First-principles data

formula & symmetry & method & mixing energy relative to SiGe and SnGe in the F$\bar{4}$3m structure [meV per atom] \\
\hline
SnSiGe2 & P-4m2 & DFT (r2SCAN) & 49.29 \\